DFT results

| Crystal | Symmetry | System | Theory | Result |
|---|---|---|---|---|
| C₈H₁₀N₂O₆ | P1 | at 3 GPa | GW (G0W0 from HSE06) | calculated direct gap Eg,dir 5.577 eV |
| CdSbTe2Cl | C2/m | - | DFT (LDA) | calculated direct gap Eg,dir 0.615 eV |
| B₆AlPSb₆ | Imm2 | - | DFT-HSE06 | calculated direct gap Eg,dir 1.474 eV; reciprocal of the direction-averaged inverse hole effective mass 0.211 m₀ |
| Al₅Ga₃PAs₇ | Pm | +1.6% uniaxial strain parallel to [001] | HLE17 | calculated direct gap Eg,dir 1.450 eV |